Simulation summary

| Compound | Space group | System | Functional | Remark | Result |
|---|---|---|---|---|---|
| Zn2MgO3 | P3m1 | substitutional nitrogen on the oxygen site (N_{O}) (next to 3 Mg and 1 Zn), 1 in 12 | mBJ | - | net μ_spin per cell 1 Bohr magnetons; largest local magnetic moment (spin contribution) 0.630 Bohr magnetons |
| GaAl3As2SbP | Pm | neutral Al vacancy (next to 3 As and 1 Sb), 32-atom cell | PBEsol | doubtful | net μ_spin per cell 0.003 Bohr magnetons; largest local magnetic moment (spin contribution) 0.000 Bohr magnetons |
| CdSbS2Br | C2/m | substitutional selenium on the bromine site (Se_{Br}), 16.7% Se | PBEsol | doubtful: the moment doesn't fit the electron count, so bands are partly filled on this k-mesh | net μ_spin per cell 0.544 Bohr magnetons; largest local magnetic moment (spin contribution) 0.076 Bohr magnetons |
| Cu3MnNi4 | I4/mmm | substitutional palladium on the copper site (Pd_{Cu}) (next to 4 Cu and 8 Ni), 8.33% Pd | PBEsol | - | net μ_spin per cell 19.91 Bohr magnetons; largest local magnetic moment (spin contribution) 3.319 Bohr magnetons |
| NbMnLiO4 | P4322 | neutral lithium-on-manganese antisite defect (Li_{Mn}), 28-atom cell | PBE+U | - | net μ_spin per cell 14 Bohr magnetons; largest local magnetic moment (spin contribution) 4.625 Bohr magnetons |
| YLaH2O4 | Pm | neutral native hydrogen interstitial (H_{i}), 32-atom cell | PBEsol | - | net μ_spin per cell 1 Bohr magnetons; largest local magnetic moment (spin contribution) 0.251 Bohr magnetons |
| NbTaLi2O6 | R3 | neutral lithium monovacancy (V_{Li}) (site 2 of 2), 40-atom cell | PBEsol | - | net μ_spin per cell 1 Bohr magnetons; largest local magnetic moment (spin contribution) 0.116 Bohr magnetons |
| 2H-copper indium oxide | - | neutral indium monovacancy (V_{In}), 32-atom cell | PBE | - | net μ_spin per cell 2.998 Bohr magnetons; largest local magnetic moment (spin contribution) 0.225 Bohr magnetons |
| 2H-molybdenum(IV) sulfide | P63/mmc | neutral molybdenum monovacancy (V_{Mo}), 24-atom cell | r²SCAN | doubtful | net μ_spin per cell 1.91 Bohr magnetons; largest local magnetic moment (spin contribution) 0.233 Bohr magnetons |
| Al2SeS | P-6m2 | neutral Al-on-Se antisite, 32-atom cell | PBE+D3(BJ) | doubtful: the moment doesn't fit the electron count, so bands are partly filled on this k-mesh | net μ_spin per cell 0.789 Bohr magnetons; largest local magnetic moment (spin contribution) 0.037 Bohr magnetons |
| anticotunnite dicesium selenide | - | neutral cesium monovacancy (V_{Cs}) (3-fold site), 24-atom cell | PBEsol | doubtful: the moment doesn't fit the electron count, so bands are partly filled on this k-mesh | net μ_spin per cell 0.596 Bohr magnetons; largest local magnetic moment (spin contribution) 0.054 Bohr magnetons |
| HfZr2Ba3O9 | P-3m1 | substitutional indium on the barium site (In_{Ba}) (site 2 of 2), 1 in 6 | MS2 | doubtful | net μ_spin per cell 0.125 Bohr magnetons; largest local magnetic moment (spin contribution) 0.057 Bohr magnetons |
| beta-tritin tetranitride | - | neutral tin monovacancy (V_{Sn}), 28-atom cell | PBE | - | net μ_spin per cell 4 Bohr magnetons |
| HfSnS4 | P-3m1 | Fe substituting for Hf, 1 in 4 | LDA | - | net μ_spin per cell 2 Bohr magnetons; largest local magnetic moment (spin contribution) 1.820 Bohr magnetons |
| AlScN2 | R-3m | substitutional carbon on the nitrogen site (C_{N}), 1 in 14 | r²SCAN | doubtful: the moment doesn't fit the electron count, so bands are partly filled on this k-mesh | net μ_spin per cell 0.651 Bohr magnetons; largest local magnetic moment (spin contribution) 0.189 Bohr magnetons |
| SbNiO3 | R3 | substitutional chlorine on the oxygen site (Cl_{O}) (site 2 of 2), 1 in 24 | r²SCAN | - | net μ_spin per cell 1 Bohr magnetons; largest local magnetic moment (spin contribution) 1.618 Bohr magnetons |
| SrCu2O2 | I41/amd | N substituting for O, 12.5% N | PBE+D3 | - | net μ_spin per cell 0.940 Bohr magnetons; largest local magnetic moment (spin contribution) 0.281 Bohr magnetons |
| orthorhombic perovskite scandium orthoaluminate | - | substitutional hafnium on the scandium site (Hf_{Sc}), 1 in 8 | WC | doubtful | net μ_spin per cell 0.001 Bohr magnetons; largest local magnetic moment (spin contribution) 0.000 Bohr magnetons |
| rutile titanium(IV) oxide | P42/mnm | substitutional fluorine on the oxygen site (F_{O}), 1 in 16 | HSE06 | doubtful | net μ_spin per cell 0.000 Bohr magnetons; largest local magnetic moment (spin contribution) 0.000 Bohr magnetons |
| MoSSe | P-6m2 | Sc substituting for Mo (next to 6 S), 1 in 8 | r2SCAN+D3(BJ) | doubtful | net μ_spin per cell 0.932 Bohr magnetons |
| Mg3S2Te | P3m1 | substitutional aluminum on the magnesium site (Al_{Mg}) (next to 1 S and 3 Te), 1 in 12 | RPBE+D3 | doubtful | net μ_spin per cell 0.100 Bohr magnetons; largest local magnetic moment (spin contribution) 0.007 Bohr magnetons |
| NiMg3F8 | P2/m | substitutional oxygen on the fluorine site (O_{F}) (site 2 of 4), 6.25% O | revPBE | - | net μ_spin per cell 5 Bohr magnetons; largest local magnetic moment (spin contribution) 1.727 Bohr magnetons |
| MnS | R-3m | neutral Mn interstitial, 28-atom cell | PBEsol | - | net μ_spin per cell 3 Bohr magnetons |
| ZrHf3S8 | C2/m | substitutional bromine on the sulfur site (Br_{S}) (site 1 of 4), 12.5% Br | PBE+D3(BJ) | doubtful | net μ_spin per cell 0.157 Bohr magnetons; largest local magnetic moment (spin contribution) 0.046 Bohr magnetons |
| Ti5SiN8 | I-4 | neutral lithium interstitial (Li_{i}), 28-atom cell | PBE | doubtful | net μ_spin per cell 0.313 Bohr magnetons; largest local magnetic moment (spin contribution) 0.036 Bohr magnetons |
| GeSi3 | P2/m | neutral Si vacancy (next to 4 Si), 32-atom cell | PBE | doubtful: the moment doesn't fit the electron count, so bands are partly filled on this k-mesh | net μ_spin per cell 0.518 Bohr magnetons; largest local magnetic moment (spin contribution) 0.090 Bohr magnetons |
| MoWS2Se2 | Pm | substitutional antimony on the selenium site (Sb_{Se}) (site 1 of 4), 1 in 8 | HSE06 | doubtful | net μ_spin per cell 0.000 Bohr magnetons; largest local magnetic moment (spin contribution) 0.000 Bohr magnetons |
| LaLi3CSe | Cm | substitutional phosphorus on the selenium site (P_{Se}), 1 in 4 | PBEsol | doubtful | net μ_spin per cell 0.390 Bohr magnetons; largest local magnetic moment (spin contribution) 0.113 Bohr magnetons |
| Ge3SiO8 | P2/m | neutral germanium monovacancy (V_{Ge}) (site 2 of 2), 48-atom cell | PBE | doubtful: the moment doesn't fit the electron count, so bands are partly filled on this k-mesh | net μ_spin per cell 3.385 Bohr magnetons; largest local magnetic moment (spin contribution) 0.276 Bohr magnetons |
| LaCsAsCl | R3m | substitutional selenium on the chlorine site (Se_{Cl}), 1 in 7 | PBE | doubtful: the moment doesn't fit the electron count, so bands are partly filled on this k-mesh | net μ_spin per cell 0.793 Bohr magnetons; largest local magnetic moment (spin contribution) 0.044 Bohr magnetons |
| TlAlF4 | I4/mcm | Ge substituting for Al, 1 in 4 | LDA | - | net μ_spin per cell 1 Bohr magnetons; largest local magnetic moment (spin contribution) 0.292 Bohr magnetons |
| AlGa2ScO6 | R3 | substitutional magnesium on the scandium site (Mg_{Sc}), 1 in 4 | PBE | - | net μ_spin per cell 0.964 Bohr magnetons; largest local magnetic moment (spin contribution) 0.056 Bohr magnetons |